Simulation summary

Within HSE, In3Ga2AlN3As3 (space group No. 8) (remark: doubtful: it includes the strain energy of another functional's geometry) is found to have a Ga5AlN3As3–In5AlN3As3 mixing energy (P31m endmembers as reference) of -90.48 meV per atom.